- Ag2CdSiS2Se2 in Fmm2: PBEsol+D3(BJ) theoretical VBM–CBM gap 0.51 eV
- WPt3 in P63/mmc: HISS theoretical VBM–CBM gap 0.00 eV
- GaAl3P2Sb2 in R3m: B3PW91 theoretical VBM–CBM gap 0.92 eV
- RbBeBr3 in Cmc21: DD-RSH-CAM theoretical VBM–CBM gap 7.43 eV